Simulation summary

* monoclinic strontium lead manganese oxide (SrPbMnO4) [C2/m]: r²SCAN+rVV10 formation energy per atom -2.21 eV per atom
* orthorhombic lead copper oxide (Pb2Cu5O8) [Imm2]: r²SCAN formation energy per atom -0.81 eV per atom
* orthorhombic cesium palladium oxide (Cs2PdO2) [Immm]: r²SCAN+rVV10 formation energy per atom -1.13 eV per atom
* orthorhombic bismuth selenide (Bi2Se3) [Fddd]: r²SCAN+rVV10 formation energy per atom -0.41 eV per atom [experiment: Bi2Se3 (R-3m): formation enthalpy -33.5 kcal/mol (298 K, high-temperature calorimetry)]
* PbZnF6 [R-3]: GGA-PBE formation energy per atom -2.05 eV per atom
* tetragonal Mn-Pt-Be compound MnPtBe [P4/nmm]: r²SCAN formation energy per atom -0.52 eV per atom
* SmZnSi [P63/mmc]: r²SCAN formation energy per atom -0.74 eV per atom
* tetragonal I2 Mn2 O1 [I4/mmm]: HSE formation energy per atom -1.25 eV per atom
* orthorhombic vanadium oxide (VO) [Amm2]: r²SCAN+U formation energy per atom -2.10 eV per atom [experiment: VO (Fm-3m): formation enthalpy -432 kJ/mol (298 K)]
* half-Heusler MgPdSb [F-43m]: GGA-PBE formation energy per atom -0.62 eV per atom
* Cs3Zr2F11 [I4/mmm]: r²SCAN formation energy per atom -3.72 eV per atom
* cubic cesium sodium bismuth iodide (Cs2NaBiI6) [Fm-3m]: GGA-PBE formation energy per atom -1.08 eV per atom
* orthorhombic lithium manganese gallium antimonide (Li4MnGaSb3) [Pmmn]: r²SCAN+rVV10 formation energy per atom -0.50 eV per atom
* orthorhombic La1 S2 Se1 Y1 [Cmc21]: r²SCAN+rVV10 formation energy per atom -2.44 eV per atom
* rhombohedral lithium mercury oxide (Li2HgO2) [R-3m]: r²SCAN formation energy per atom -1.43 eV per atom
* tetragonal yttrium cobalt carbide (YCoC) [P42/mmc]: GGA-PBEsol formation energy per atom -0.35 eV per atom